{"compound": "ordered Sn₀.₅Si₀.₅STe", "space_group": "Pm", "method": "r2SCAN+rVV10", "electronic density of states near the Fermi level (within about 0.2 eV) [states/eV per atom]": 0.317}
{"compound": "CoFe", "space_group": "R-3m", "system": "(10-10) surface, 5.7 Å film", "method": "GGA-PBE", "electronic density of states near the Fermi level (within about 0.2 eV) [states/eV per atom]": 1.092, "spin polarisation near the Fermi level [%]": -61.97, "largest single-site spin moment (m_max) [Bohr magnetons]": 2.733}
{"compound": "SnVS₃Se", "space_group": "P2₁/m", "system": "2D sheet, 2-layer slab", "method": "LDA", "electronic density of states near the Fermi level (within about 0.2 eV) [states/eV per atom]": 0.549, "spin polarisation near the Fermi level [%]": 21.59, "largest single-site spin moment (m_max) [Bohr magnetons]": 0.523}
{"compound": "Co2NiSi6", "space_group": "I4/mmm", "system": "(100) surface, 5.6 Å film", "method": "r²SCAN", "electronic density of states near the Fermi level (within about 0.2 eV) [states/eV per atom]": 0.483}
{"compound": "(101̄0) ordered Zr₀.₅Ti₀.₅ surface", "space_group": "P3̄m1", "system": "5.3 Å thick film", "method": "GGA-PBE", "electronic density of states near the Fermi level (within about 0.2 eV) [states/eV per atom]": 1.617}
{"compound": "(112̄0) NiTeSe surface", "space_group": "P3m1", "system": "7.4 Å thick film", "method": "GGA-PBEsol", "electronic density of states near the Fermi level (within about 0.2 eV) [states/eV per atom]": 0.638}
{"compound": "CsCl-type CoSi", "method": "vdW-DF", "electronic density of states near the Fermi level (within about 0.2 eV) [states/eV per atom]": 0.886, "mean magnitude of the group velocity on the Fermi surface [10⁵ m/s]": 2.503, "spin polarisation near the Fermi level [%]": -54.64, "largest single-site spin moment (m_max) [Bohr magnetons]": 0.490}
{"compound": "AuPd", "system": "(112̄0)-oriented film, thickness ≈ 8 Å, Zn substituted for the outermost Au", "method": "GGA-PBE", "electronic density of states near the Fermi level (within about 0.2 eV) [states/eV per atom]": 0.450}
{"compound": "(010) Cu₂NiPt surface", "space_group": "C2/m", "system": "7.9 Å thick film", "method": "optB88-vdW", "electronic density of states near the Fermi level (within about 0.2 eV) [states/eV per atom]": 0.886, "spin polarisation near the Fermi level [%]": -35.23, "largest single-site spin moment (m_max) [Bohr magnetons]": 0.600}
{"compound": "(100) Si₂CGe surface", "space_group": "Pmn2₁", "system": "5.1 Å thick film", "method": "LDA", "electronic density of states near the Fermi level (within about 0.2 eV) [states/eV per atom]": 0.447}
{"compound": "MoNbSe₄", "space_group": "Cm", "system": "2D sheet, 2-layer slab", "method": "r2SCAN+D3(BJ)", "electronic density of states near the Fermi level (within about 0.2 eV) [states/eV per atom]": 0.550}
{"compound": "L12 Ir₃V", "method": "r²SCAN", "electronic density of states near the Fermi level (within about 0.2 eV) [states/eV per atom]": 0.478, "mean magnitude of the group velocity on the Fermi surface [10⁵ m/s]": 5.181}
{"compound": "(112̄0) AlAg surface", "space_group": "R3̄m", "system": "10.2 Å thick film", "method": "GGA-PBE", "electronic density of states near the Fermi level (within about 0.2 eV) [states/eV per atom]": 0.384}
{"compound": "(111) Cu3Au-type Ni₃Mn surface", "system": "4.1 Å thick film", "method": "LDA", "electronic density of states near the Fermi level (within about 0.2 eV) [states/eV per atom]": 1.199, "spin polarisation near the Fermi level [%]": -64.62, "largest single-site spin moment (m_max) [Bohr magnetons]": 3.940}
{"compound": "Ag2Cd", "space_group": "Immm", "method": "optB88-vdW", "electronic density of states near the Fermi level (within about 0.2 eV) [states/eV per atom]": 0.293}
{"compound": "(100) rutile VO₂ surface", "space_group": "P4₂/mnm", "system": "6.9 Å thick film", "method": "GGA-PBE", "electronic density of states near the Fermi level (within about 0.2 eV) [states/eV per atom]": 0.411, "spin polarisation near the Fermi level [%]": 95.66, "largest single-site spin moment (m_max) [Bohr magnetons]": 1.486}
{"compound": "Al₃Ru₂", "space_group": "I4/mmm", "method": "GGA-PBEsol", "electronic density of states near the Fermi level (within about 0.2 eV) [states/eV per atom]": 0.275}
{"compound": "BeOs2Si", "space_group": "Fm-3m", "method": "revPBE", "electronic density of states near the Fermi level (within about 0.2 eV) [states/eV per atom]": 0.512, "mean magnitude of the group velocity on the Fermi surface [10⁵ m/s]": 7.875}
{"compound": "(0001) In₃Ni₂ surface", "space_group": "P3̄m1", "system": "5.3 Å thick film", "method": "GGA-PBEsol", "electronic density of states near the Fermi level (within about 0.2 eV) [states/eV per atom]": 0.623}
{"compound": "Ce₂TeI₂", "space_group": "R3̄m", "method": "PBE+D3(BJ)", "electronic density of states near the Fermi level (within about 0.2 eV) [states/eV per atom]": 2.586, "spin polarisation near the Fermi level [%]": 81.47, "largest single-site spin moment (m_max) [Bohr magnetons]": 1.030}
{"compound": "(110) rock salt LuSe surface", "system": "4.0 Å thick film", "method": "PBE+D3", "electronic density of states near the Fermi level (within about 0.2 eV) [states/eV per atom]": 1.307}
{"compound": "(100) Cu2Sb-type AlMnGe surface", "space_group": "P4/nmm", "system": "7.7 Å thick film", "method": "GGA-PBEsol", "electronic density of states near the Fermi level (within about 0.2 eV) [states/eV per atom]": 0.645, "spin polarisation near the Fermi level [%]": -10.98, "largest single-site spin moment (m_max) [Bohr magnetons]": 2.591}
{"compound": "CoPdGe2", "space_group": "Pmn21", "system": "(100) surface, 8.5 Å film", "method": "GGA-PBE", "electronic density of states near the Fermi level (within about 0.2 eV) [states/eV per atom]": 0.620}
{"compound": "(112̄0) Li₂Si surface", "space_group": "R3̄m", "system": "4.3 Å thick film", "method": "r²SCAN", "electronic density of states near the Fermi level (within about 0.2 eV) [states/eV per atom]": 0.257}
{"compound": "PdNiBiSb", "space_group": "P3m1", "system": "(11-20) surface, 4.1 Å film", "method": "GGA-PBE", "electronic density of states near the Fermi level (within about 0.2 eV) [states/eV per atom]": 0.572}
{"compound": "(110) Ti₂Hf surface", "space_group": "C2/m", "system": "8.8 Å thick film", "method": "GGA-PBE", "electronic density of states near the Fermi level (within about 0.2 eV) [states/eV per atom]": 1.361}
{"compound": "TaS₂", "space_group": "R3̄m", "system": "2D sheet, 4-layer slab", "method": "MS2", "remark": "doubtful: the differences between the cells may be largely numerical noise or rounding", "electronic density of states near the Fermi level (within about 0.2 eV) [states/eV per atom]": 0.465}
{"compound": "TiSi", "system": "(100)-oriented film, thickness ≈ 10 Å, Al substituted for the outermost Si", "method": "GGA-PBEsol", "electronic density of states near the Fermi level (within about 0.2 eV) [states/eV per atom]": 0.695}
{"compound": "RuPt", "space_group": "P-6m2", "system": "(11-20) surface, 8.2 Å film", "method": "r²SCAN", "electronic density of states near the Fermi level (within about 0.2 eV) [states/eV per atom]": 1.359}
{"compound": "(001) CaGe surface", "space_group": "Cmcm", "system": "11.8 Å thick film", "method": "GGA-PBE", "remark": "doubtful", "electronic density of states near the Fermi level (within about 0.2 eV) [states/eV per atom]": 0.235}
{"compound": "WSi₂", "system": "(001)-oriented film, thickness ≈ 12 Å, Ge substituted for the outermost Si", "method": "GGA-PBEsol", "electronic density of states near the Fermi level (within about 0.2 eV) [states/eV per atom]": 0.581}
{"compound": "AgIn", "space_group": "C2/m", "system": "(100) surface, 12.2 Å film", "method": "GGA-PBEsol", "remark": "doubtful", "electronic density of states near the Fermi level (within about 0.2 eV) [states/eV per atom]": 0.326}